1. 1T-tin diselenide (P-3m1): optB88-vdW (remark: without LO-TO splitting) ω_max(Γ) 226 cm-1
2. Br3F (Cmc21), at p = 6 GPa: DFT-LDA (remark: without LO-TO splitting) ω_max(Γ) 289 cm-1
3. FeB-type titanium monosilicide (Pnma): r2SCAN meta-GGA (remark: without LO-TO splitting) ω_max(Γ) 464 cm-1
4. MoO12Y6 (R-3), uniaxially strained by +3% along [11-20], zero transverse strain: DFT (PBEsol) (remark: without LO-TO splitting) ω_max(Γ) 734 cm-1
5. AlIn3NP3 (Cm): r2SCAN meta-GGA (remark: without LO-TO splitting) ω_max(Γ) 490 cm-1
6. fluorite-type nickel disilicide, sheared by +2.25% between the [110] and [001] axes: optB88-vdW (remark: without LO-TO splitting) ω_max(Γ) 309 cm-1
7. Br4Cl2TeTl2 (I4/m): PET-OMat-S (machine-learned potential) (remark: without LO-TO splitting) ω_max(Γ) 246 cm-1
8. RhV (Cmmm): PET-OMAD-S (machine-learned potential) (remark: without LO-TO splitting) ω_max(Γ) 302 cm-1